First-principles data

With r2SCAN, we obtain for a Ga atom (bonded to 4 O; 3.78 Å from the defect) at an O vacancy holding one H (charge +1; as H on metal; the missing O was bonded to 3 In and 1 Zn; nearest metals Zn at 2.0 Å, In at 2.0 Å, In at 2.7 Å, In at 3.1 Å and Ga at 3.3 Å) in amorphous InGaZnO4 (cooled at 3 K/ps) (remark: such values missed their lab check; a learned potential made the glass) a gallium-71 quadrupolar coupling C_Q of -12.8 MHz and a η (EFG) of 0.74.
Calculations on a Ga atom (neighbours O at 1.83, 1.86 and 1.92 Å; H at 1.55 Å; nearest metal Zn at 2.95 Å; 1.55 Å from the defect) at interstitial H (charge -1; as H on metal; nearest metals Ga at 1.6 Å, Ga at 2.9 Å, Ga at 3.1 Å, In at 3.2 Å and In at 3.2 Å) in amorphous indium gallium zinc oxide with an atomic ratio of In:Ga:Zn = 1:4:1 with HSE06 on r2SCAN geometries (remark: such values missed their lab check; a learned potential made the glass; usually not the lowest form at this charge; includes a lasting rearrangement of the glass) yield a gallium-71 quadrupolar coupling C_Q of -23.0 MHz and a η (EFG) of 0.62.
With r2SCAN, we obtain for a Ga atom (bonded to 4 O; 2.71 Å from the defect) at an O vacancy holding two H (charge 0; as two H on metals; the missing O was bonded to 1 In, 1 Ga and 2 Zn; nearest metals Zn at 1.7 Å, Ga at 1.9 Å, Zn at 2.3 Å, In at 2.4 Å and Zn at 3.5 Å) in amorphous In-Ga-Zn oxide (In:Ga:Zn = 1:3:2) (remark: such values missed their lab check; a learned potential made the glass) a gallium-71 quadrupolar coupling C_Q of -20.3 MHz and a η (EFG) of 0.77.
With r2SCAN, we obtain for a Ga atom (bonded to 4 O at 1.81 to 1.97 Å) in amorphous indium gallium oxide with an atomic In:Ga ratio of 1:1 (quenched structure 3, no defects) (remark: such values missed their lab check; a learned potential made the glass) a gallium-71 quadrupolar coupling C_Q of 29.9 MHz and a η (EFG) of 0.19.
With HSE06 on r2SCAN geometries, we obtain for a Ga atom (bonded to 5 O; 3.82 Å from the defect) at an O vacancy holding two H (charge +2; as one H on metal and a hydroxyl; the missing O was bonded to 3 In and 1 Zn; nearest metals In at 2.0 Å, Zn at 2.1 Å, In at 2.3 Å, In at 2.7 Å and Ga at 3.1 Å) in amorphous indium gallium zinc oxide with an atomic ratio of In:Ga:Zn = 4:2:3 (remark: such values missed their lab check; a learned potential made the glass) a gallium-71 quadrupolar coupling C_Q of 7.3 MHz.
With r2SCAN, we obtain for a Ga atom (bonded to 4 O; to 5 O without the defect; 3.24 Å from the defect) at an O vacancy (charge +2; the missing O was bonded to 1 In, 1 Ga and 2 Zn; nearest metals Zn at 1.8 Å, In at 2.1 Å, Zn at 2.5 Å, Ga at 2.7 Å and Zn at 3.1 Å) in amorphous In-Ga-Zn oxide (In:Ga:Zn = 2:1:3) (remark: such values missed their lab check; a learned potential made the glass; includes a lasting rearrangement of the glass) a gallium-71 quadrupolar coupling C_Q of 19.8 MHz and a η (EFG) of 0.36.
Calculations on a Ga atom (bonded to 4 O; 3.79 Å from the defect) at an O vacancy holding one H (charge -1; as H on metal; the missing O was bonded to 3 In and 1 Ga; nearest metals Ga at 1.6 Å, In at 2.3 Å, In at 2.6 Å, In at 3.0 Å and In at 3.6 Å) in amorphous indium gallium oxide with an atomic In:Ga ratio of 3:1 with r2SCAN (remark: such values missed their lab check; a learned potential made the glass; it may ionize in a larger cell; metals trap two of the electrons, and in HSE06 such forms are almost never as stable as charge +1) yield a gallium-71 quadrupolar coupling C_Q of -10.1 MHz and a η (EFG) of 0.72.
Calculations on a Ga atom (neighbours O at 1.80, 1.89 and 1.89 Å; H at 1.60 Å; nearest metal Zn at 3.04 Å; 1.6 Å from the defect) at an O vacancy holding two H (charge +2; as one H on metal and a hydroxyl; the missing O was bonded to 1 Ga and 3 Zn; nearest metals Ga at 1.7 Å, Zn at 2.0 Å, Zn at 2.1 Å, Zn at 2.4 Å and Ga at 3.3 Å) in amorphous In-Ga-Zn oxide (In:Ga:Zn = 1:3:6) with LAK on r2SCAN geometries (remark: such values missed their lab check; a learned potential made the glass; includes a lasting rearrangement of the glass) yield a gallium-71 quadrupolar coupling C_Q of -19.6 MHz and a η (EFG) of 0.36.
Calculations on a Ga atom (neighbours O at 1.94, 1.94, 1.98, 1.98 and 2.00 Å; nearest metal Ga at 2.91 Å; 2.5 Å from the defect) at an O vacancy (charge +2; the missing O was bonded to 3 Ga; nearest metals Ga at 2.0 Å, Ga at 2.1 Å, Ga at 2.5 Å, In at 3.0 Å and Ga at 3.3 Å) in amorphous indium gallium oxide with an atomic In:Ga ratio of 1:5 with LAK on r2SCAN geometries (remark: such values missed their lab check; a learned potential made the glass) yield a gallium-71 quadrupolar coupling C_Q of 23.7 MHz and a η (EFG) of 0.04.
With LAK on r2SCAN geometries, we obtain for a Ga atom (bonded to 4 O; to 5 O without the defect; 2.32 Å from the defect) at an O vacancy holding two H (charge +2; as one H on metal and a hydroxyl; the missing O was bonded to 2 Ga and 2 Zn; nearest metals Ga at 1.8 Å, Zn at 2.2 Å, Ga at 2.3 Å, Zn at 2.5 Å and Ga at 3.2 Å) in amorphous gallium zinc oxide with an atomic Ga:Zn ratio of 5:1 (remark: such values missed their lab check; a learned potential made the glass) a gallium-71 quadrupolar coupling C_Q of 26.5 MHz.
Calculations on a Ga atom (bonded to 4 O at 1.84 to 1.86 Å) in amorphous indium gallium zinc oxide with an atomic ratio of In:Ga:Zn = 1:2:1 (quenched structure 3, no defects) with r2SCAN with semicore states (remark: such values missed their lab check; a learned potential made the glass) yield a gallium-71 quadrupolar coupling C_Q of 11.8 MHz.
With HSE06 on r2SCAN geometries, we obtain for a Ga atom (bonded to 4 O; 3.69 Å from the defect) at an O vacancy holding one H (charge +1; as H on metal; the missing O was bonded to 2 Ga and 2 Zn; nearest metals Ga at 1.7 Å, Zn at 2.5 Å, Zn at 2.7 Å, Zn at 3.4 Å and Ga at 3.6 Å) in amorphous gallium zinc oxide with an atomic Ga:Zn ratio of 1:2 (remark: such values missed their lab check; a learned potential made the glass; includes a lasting rearrangement of the glass) a gallium-71 quadrupolar coupling C_Q of 29.8 MHz.
Calculations on a Ga atom (bonded to 5 O at 1.83 to 2.02 Å) in amorphous Ga₂O₃ (a-Ga₂O₃) (quenched structure 2, no defects) with r2SCAN with semicore states (remark: such values missed their lab check; a learned potential made the glass) yield a gallium-71 quadrupolar coupling C_Q of -18.1 MHz.
Calculations on a Ga atom (bonded to 4 O at 1.84 to 1.92 Å) in amorphous In-Ga-Zn oxide (In:Ga:Zn = 2:2:1) (defect-free, quenched sample 7) with HSE06 on r2SCAN geometries (remark: such values missed their lab check; a learned potential made the glass) yield a gallium-71 quadrupolar coupling C_Q of -17.5 MHz.
Calculations on a Ga atom (bonded to 4 O; 3.98 Å from the defect) at interstitial H (charge +1; as a hydroxyl; nearest metals Zn at 2.4 Å, Zn at 2.6 Å, Zn at 2.9 Å, In at 2.9 Å and In at 3.4 Å) in amorphous indium gallium zinc oxide with an atomic ratio of In:Ga:Zn = 1:1:2 with HSE06 on r2SCAN geometries (remark: such values missed their lab check; a learned potential made the glass) yield a gallium-71 quadrupolar coupling C_Q of -10.1 MHz.
With HSE06 on r2SCAN geometries, we obtain for a Ga atom (bonded to 4 O; 3.30 Å from the defect) at an O vacancy holding two H (charge +2; as one H on metal and a hydroxyl; the missing O was bonded to 3 Ga; nearest metals Ga at 1.6 Å, Ga at 2.0 Å, Ga at 2.3 Å, Zn at 3.1 Å and Ga at 3.2 Å) in amorphous gallium zinc oxide with an atomic Ga:Zn ratio of 2:1 (remark: such values missed their lab check; a learned potential made the glass) a gallium-71 quadrupolar coupling C_Q of -18.2 MHz.